Co at the (20-21)[1-210] symmetric tilt grain boundary in hcp Ru, one solute atom per 0.72 nm²; r2SCAN meta-GGA (remark: not checked against measurements; the host has moments that may be an artifact); free-surface segregation energy, ΔE_seg^FS, relative to substitutional solute in bulk Ru, for the lowest-energy site on either fracture surface (negative = segregation favored): -0.75 eV